Within ωB97M-V/SMD//B3LYP-D4 with no outer waters, aqueous [Cd(C3H2O4)(H2O)6] (distorted capped trigonal prismatic, singlet, ligand bound by 1 carboxyl O; ligand, in any protonation state: malonate) is found to have a Cd-O(carboxyl) bond order (Wiberg) of 0.13, a lowest Cd–H2O bond order (Wiberg) of 0.06 and a WBI_max(Cd–OH₂) of 0.11.